{"compound": "AuCu2Sn (100) surface", "space_group": "Ama2", "system": "8.9 Å thick", "method": "GGA-PBE", "E_surf [J/m²]": 0.7}
{"compound": "Ni (311) surface", "system": "11.4 Å thick", "method": "GGA-PBE", "remark": "doubtful: it includes the strain energy of another functional's geometry", "E_surf [J/m²]": 2.8, "expt.": "Ni (Fm-3m): mean surface energy 2.28 J/m²"}